DFT results

r²SCAN+rVV10 predicts that LaO(ClO2) in Pcca has a net magnetic moment μ of 0.00 μ_B/atom.
r²SCAN+rVV10 gives H5K2Pd in I4/mmm a volumetric mass density of 2.51 g cm⁻³, a decomposition energy (negative if stable) of 19 meV per atom and an atomisation energy per atom of 2.54 eV atom⁻¹.
r2SCAN gives Nb3Os2Re in P-3m1 a V/N of 16.1 A^3/atom.
r2SCAN gives Li2S3Si in Cmc21 a V/N of 19.6 A^3/atom.
PBEsol with the coupling to phonons predicts that NbSbTc in F-43m has an electronic heat capacity coefficient γel of 19.63 mJ/(mol K²).
r²SCAN+rVV10 predicts that Ag2BaBi2 in P21/m has a ΔEf of -0.47 eV atom⁻¹.
r²SCAN+rVV10 predicts that BeSiSr in P-6m2 has a volumetric mass density of 3.22 g cm⁻³, a decomposition energy (negative if stable) of 55 meV per atom, an atomisation energy per atom of 3.88 eV atom⁻¹ and a N(EF) of 0.32 per eV per atom.
r²SCAN+rVV10 predicts that I2NbTe2Zr in Imm2 has a highest magnetic moment on any atom of 0.69 μ_B, a μ_0M_s of 0.00 T and an energy change from FM to the most stable non-FM ordering of -71 meV per magnetic atom.
HSE06+D3 predicts that delafossite AgN2Ta has a calculated band gap Eg of 1.78 eV.
r²SCAN+rVV10 gives Ag2Te3 in C2 a wavenumber of the lowest optical phonon at the Γ point of 44 cm-1 and a highest Γ-point phonon frequency including LO–TO splitting of 162 cm-1.
HSE06 gives HgLi3N in Pm-3m a calculated band gap Eg of 0.00 eV.
r2SCAN gives B6Fe2Th in Immm a highest magnetic moment on any atom of 1.73 μ_B, a μ_0M_s of 0.47 T, an abs(P(EF)) of 7 % and an energy change from FM to the most stable non-FM ordering of 17 meV per magnetic atom.